Computed values

MgCdGe$_2$P$_3$As (P1), +4.5% axial strain in the [010] direction; PET-OMAD-S (machine-learned potential); energy relative to the unstrained cell: 8.592 meV/atom; uniaxial stress, positive in tension: 2.795 GPa
InAl$_3$P$_3$Sb (Pmm2), (001)-plane biaxial strain: +3%, cell clamped out of plane; PET-OMAD-S (machine-learned potential); energy relative to the unstrained cell: 18.70 meV/atom; mean in-plane stress, positive in tension: 3.977 GPa
8H-SiC, under biaxial strain of +1% in the (0001) plane; PBEsol; energy relative to the unstrained cell: 3.711 meV/atom; mean in-plane stress, positive in tension: 5.710 GPa
AlSiCN (P3m1), (0001)-plane biaxial strain: +2.4%, cell clamped out of plane; r2SCAN; energy relative to the unstrained cell: 20.76 meV/atom; mean in-plane stress, positive in tension: 12.66 GPa